First-principles data

Cd2Zn3SSe4 (C2, monoclinic) | PBEsol | transverse acoustic velocity vT in polycrystalline form: 2.077 km s⁻¹ | elastic Debye temperature θD: 241.2 K
IrRh5Al8 (P2/m, monoclinic) | PET-MAD-S 1.6 (machine-learned potential) | transverse acoustic velocity vT in polycrystalline form: 3.087 km s⁻¹ | elastic Debye temperature θD: 419.6 K
Sr8BiSb3O2 (Amm2, orthorhombic) | MACE-MPA-0 (machine-learned potential) | transverse acoustic velocity vT in polycrystalline form: 2.287 km s⁻¹ | elastic Debye temperature θD: 239.6 K
V2FePt5 (Cmmm, orthorhombic) | MACE-MPA-0 (machine-learned potential) | transverse acoustic velocity vT in polycrystalline form: 2.739 km s⁻¹ | elastic Debye temperature θD: 372.4 K